{"compound": "FeSi2 (iron disilicide)", "space_group": "Fm-3m", "method": "PBEsol+DMFT", "maximum long-time d-shell magnetic moment in the paramagnetic phase [Bohr magnetons]": 0.306, "maximum instantaneous local moment of a d shell [Bohr magnetons]": 1.601, "quasiparticle mass enhancement": 1.349}
{"compound": "FeNi5", "space_group": "Cmmm", "system": "uniaxial [001] strain of +1.5%", "method": "PBEsol+DMFT", "maximum long-time d-shell magnetic moment in the paramagnetic phase [Bohr magnetons]": 2.500, "maximum instantaneous local moment of a d shell [Bohr magnetons]": 2.733}
{"compound": "FePtNi14", "space_group": "Amm2", "method": "PBEsol+DMFT", "maximum long-time d-shell magnetic moment in the paramagnetic phase [Bohr magnetons]": 2.650, "maximum instantaneous local moment of a d shell [Bohr magnetons]": 2.858}
{"compound": "ScTiTa2O8", "space_group": "P2", "method": "PBEsol+DMFT", "maximum long-time d-shell magnetic moment in the paramagnetic phase [Bohr magnetons]": 0.933, "maximum instantaneous local moment of a d shell [Bohr magnetons]": 1.323}
{"compound": "VNi3Se4", "space_group": "P-43m", "method": "PBEsol+DMFT", "maximum long-time d-shell magnetic moment in the paramagnetic phase [Bohr magnetons]": 0.271, "maximum instantaneous local moment of a d shell [Bohr magnetons]": 1.832, "quasiparticle mass enhancement": 1.651}
{"compound": "Co2NiAg", "space_group": "P21/m", "method": "PBEsol+DMFT", "maximum long-time d-shell magnetic moment in the paramagnetic phase [Bohr magnetons]": 1.186, "maximum instantaneous local moment of a d shell [Bohr magnetons]": 1.706, "quasiparticle mass enhancement": 3.111}
{"compound": "Ru3Pt", "space_group": "Imm2", "method": "PBEsol+DMFT", "maximum long-time d-shell magnetic moment in the paramagnetic phase [Bohr magnetons]": 0.152, "maximum instantaneous local moment of a d shell [Bohr magnetons]": 1.602, "quasiparticle mass enhancement": 1.179}
{"compound": "V", "space_group": "Im-3m", "system": "+1.5% uniaxial strain along [111]", "method": "PBEsol+DMFT", "maximum long-time d-shell magnetic moment in the paramagnetic phase [Bohr magnetons]": 0.311, "maximum instantaneous local moment of a d shell [Bohr magnetons]": 1.927, "quasiparticle mass enhancement": 1.340}
{"compound": "CoNi3Se4", "space_group": "P-43m", "system": "biaxially strained by -0.5% in the (110) plane", "method": "PBEsol+DMFT", "maximum long-time d-shell magnetic moment in the paramagnetic phase [Bohr magnetons]": 0.501, "maximum instantaneous local moment of a d shell [Bohr magnetons]": 1.572, "quasiparticle mass enhancement": 1.486}
{"compound": "Rb2NbBr4I2", "space_group": "I4/mmm", "method": "PBEsol+DMFT", "maximum long-time d-shell magnetic moment in the paramagnetic phase [Bohr magnetons]": 0.951, "maximum instantaneous local moment of a d shell [Bohr magnetons]": 1.698}
{"compound": "Sc3Rh2Pt", "space_group": "P4/mmm", "system": "-1% biaxial strain in the (001) plane", "method": "PBEsol+DMFT", "maximum long-time d-shell magnetic moment in the paramagnetic phase [Bohr magnetons]": 0.060, "maximum instantaneous local moment of a d shell [Bohr magnetons]": 1.178, "quasiparticle mass enhancement": 1.036}
{"compound": "Fe7Al", "space_group": "I4/mmm", "system": "+2.4% biaxial strain in the (001) plane", "method": "PBEsol+DMFT", "maximum long-time d-shell magnetic moment in the paramagnetic phase [Bohr magnetons]": 2.194, "maximum instantaneous local moment of a d shell [Bohr magnetons]": 2.536}
{"compound": "C16H24Cl4CuN2", "space_group": "C2", "method": "PBEsol+DMFT", "maximum long-time d-shell magnetic moment in the paramagnetic phase [Bohr magnetons]": 0.821, "maximum instantaneous local moment of a d shell [Bohr magnetons]": 0.913}
{"compound": "HfTiVSe6", "space_group": "Cm", "system": "-3% uniaxial strain along [010]", "method": "PBEsol+DMFT", "maximum long-time d-shell magnetic moment in the paramagnetic phase [Bohr magnetons]": 1.089, "maximum instantaneous local moment of a d shell [Bohr magnetons]": 2.025, "quasiparticle mass enhancement": 1.822}
{"compound": "LiZrCoPb", "space_group": "P4222", "method": "PBEsol+DMFT", "maximum long-time d-shell magnetic moment in the paramagnetic phase [Bohr magnetons]": 0.562, "maximum instantaneous local moment of a d shell [Bohr magnetons]": 1.469, "quasiparticle mass enhancement": 1.738}
{"compound": "NbCo4Pt", "space_group": "F-43m", "method": "PBEsol+DMFT", "maximum long-time d-shell magnetic moment in the paramagnetic phase [Bohr magnetons]": 0.569, "maximum instantaneous local moment of a d shell [Bohr magnetons]": 1.741, "quasiparticle mass enhancement": 1.782}
{"compound": "FeCoAl2", "space_group": "P4/mmm", "method": "PBEsol+DMFT", "maximum long-time d-shell magnetic moment in the paramagnetic phase [Bohr magnetons]": 0.475, "maximum instantaneous local moment of a d shell [Bohr magnetons]": 1.671, "quasiparticle mass enhancement": 1.571}
{"compound": "Ta3Nb2CrC6", "space_group": "P3m1", "method": "PBEsol+DMFT", "maximum long-time d-shell magnetic moment in the paramagnetic phase [Bohr magnetons]": 1.345, "maximum instantaneous local moment of a d shell [Bohr magnetons]": 2.243, "quasiparticle mass enhancement": 2.459}
{"compound": "Li2MnCl4", "space_group": "I-42m", "system": "+2.4% biaxial strain in the (001) plane, other dimensions held", "method": "PBEsol+DMFT", "maximum long-time d-shell magnetic moment in the paramagnetic phase [Bohr magnetons]": 4.843, "maximum instantaneous local moment of a d shell [Bohr magnetons]": 4.859}
{"compound": "Zr2CoRh", "space_group": "Cmmm", "method": "PBEsol+DMFT", "maximum long-time d-shell magnetic moment in the paramagnetic phase [Bohr magnetons]": 0.374, "maximum instantaneous local moment of a d shell [Bohr magnetons]": 1.490, "quasiparticle mass enhancement": 1.304}
{"compound": "Mo4GaTe4Se4", "space_group": "F-43m", "method": "PBEsol+DMFT", "maximum long-time d-shell magnetic moment in the paramagnetic phase [Bohr magnetons]": 0.270, "maximum instantaneous local moment of a d shell [Bohr magnetons]": 1.748, "quasiparticle mass enhancement": 1.170}
{"compound": "VTi2SiC4", "space_group": "P3m1", "method": "PBEsol+DMFT", "maximum long-time d-shell magnetic moment in the paramagnetic phase [Bohr magnetons]": 0.240, "maximum instantaneous local moment of a d shell [Bohr magnetons]": 1.690, "quasiparticle mass enhancement": 1.171}
{"compound": "RuAsSe", "space_group": "P21", "method": "PBEsol+DMFT", "maximum long-time d-shell magnetic moment in the paramagnetic phase [Bohr magnetons]": 0.051, "maximum instantaneous local moment of a d shell [Bohr magnetons]": 1.421}
{"compound": "CoAuSn", "space_group": "I4/mmm", "system": "at 12 GPa", "method": "PBEsol+DMFT", "maximum long-time d-shell magnetic moment in the paramagnetic phase [Bohr magnetons]": 0.353, "maximum instantaneous local moment of a d shell [Bohr magnetons]": 1.424, "quasiparticle mass enhancement": 1.542}
{"compound": "Ba4Ni", "space_group": "Fdd2", "method": "PBEsol+DMFT", "maximum long-time d-shell magnetic moment in the paramagnetic phase [Bohr magnetons]": 0.000, "maximum instantaneous local moment of a d shell [Bohr magnetons]": 0.798, "quasiparticle mass enhancement": 1.011}
{"compound": "Ti6C", "space_group": "P-31m", "system": "on the lattice of Sc6C", "method": "PBEsol+DMFT", "maximum long-time d-shell magnetic moment in the paramagnetic phase [Bohr magnetons]": 0.266, "maximum instantaneous local moment of a d shell [Bohr magnetons]": 1.681, "quasiparticle mass enhancement": 1.319}
{"compound": "Fe5CoPt6", "space_group": "Immm", "method": "PBEsol+DMFT", "maximum long-time d-shell magnetic moment in the paramagnetic phase [Bohr magnetons]": 2.723, "maximum instantaneous local moment of a d shell [Bohr magnetons]": 2.912}
{"compound": "Fe2Si (diiron silicide)", "space_group": "P-3m1", "method": "PBEsol+DMFT", "maximum long-time d-shell magnetic moment in the paramagnetic phase [Bohr magnetons]": 2.298, "maximum instantaneous local moment of a d shell [Bohr magnetons]": 2.571}
{"compound": "ReCo3", "space_group": "P63/mmc", "method": "PBEsol+DMFT", "maximum long-time d-shell magnetic moment in the paramagnetic phase [Bohr magnetons]": 0.245, "maximum instantaneous local moment of a d shell [Bohr magnetons]": 1.475, "quasiparticle mass enhancement": 1.480}
{"compound": "Co2NiIn2", "space_group": "R3m", "method": "PBEsol+DMFT", "maximum long-time d-shell magnetic moment in the paramagnetic phase [Bohr magnetons]": 1.460, "maximum instantaneous local moment of a d shell [Bohr magnetons]": 1.778, "quasiparticle mass enhancement": 4.691}
{"compound": "MnFeCo2As2", "space_group": "Pmc21", "method": "PBEsol+DMFT", "maximum long-time d-shell magnetic moment in the paramagnetic phase [Bohr magnetons]": 3.066, "maximum instantaneous local moment of a d shell [Bohr magnetons]": 3.321}
{"compound": "Zr2CrMnCo2", "space_group": "Cmcm", "system": "biaxially strained by -1.5% in the (100) plane", "method": "PBEsol+DMFT", "maximum long-time d-shell magnetic moment in the paramagnetic phase [Bohr magnetons]": 0.966, "maximum instantaneous local moment of a d shell [Bohr magnetons]": 2.208, "quasiparticle mass enhancement": 1.596}